Calculated properties

Within rev-vdW-DF2 + harmonic transition-state theory, B out-diffusion at the stepped Ru(10-15) surface (from the preferred subsurface site in the top 2.15 Å to the preferred adsorption site, at 1.0 B atoms per nm²) (remark: not checked against measurements; the highest saddle may be that of a move along the surface; the saddle leads to a state with a displaced host atom) is found to have a rate constant at 200 °C expressed as log₁₀(k/s⁻¹) of 4.4, a rate constant at 300 °C expressed as log₁₀(k/s⁻¹) of 6.0 and a rate constant at 400 °C expressed as log₁₀(k/s⁻¹) of 7.0.
F in-diffusion at Si-terminated tetragonal MoSi2(112) (8 F adatoms per cell (9.7 per nm²), the least tightly bound one going from its lowest-energy absorbed state up to 2.15 Å deep to the lowest-energy one 2.15–4.3 Å deep, the rest staying on the surface) was studied in rev-vdW-DF2 + harmonic transition-state theory (remark: not checked against measurements; a whole plane shifted sideways, so it may depend on the slab's size; a lower route may have been missed), where its rate constant at 200 °C expressed as log₁₀(k/s⁻¹) equals -0.3, its rate constant at 300 °C expressed as log₁₀(k/s⁻¹) equals 2.0 and its rate constant at 400 °C expressed as log₁₀(k/s⁻¹) equals 3.6.
inward hopping of N at the Mo (111) facet (5 N adatoms per cell (9.7 per nm²), the least tightly bound one going from its lowest-energy absorbed state up to 2.15 Å deep to the lowest-energy one 2.15–4.3 Å deep, the rest staying on the surface) was studied in RPBE + harmonic transition-state theory on rescaled rev-vdW-DF2 geometries and vibrations (remark: not checked against measurements; the layer reconstructs the surface, and other reconstructions may be lower; metastable, as a structure with one of the layer's atoms under the surface lies lower; a whole plane shifted sideways, so it may depend on the slab's size; a lower minimum on the outer side makes the barrier from there higher; the saddle leads to a state with another adatom moved), where its rate constant at 200 °C expressed as log₁₀(k/s⁻¹) equals 2.0, its rate constant at 300 °C expressed as log₁₀(k/s⁻¹) equals 3.9 and its rate constant at 400 °C expressed as log₁₀(k/s⁻¹) equals 5.3.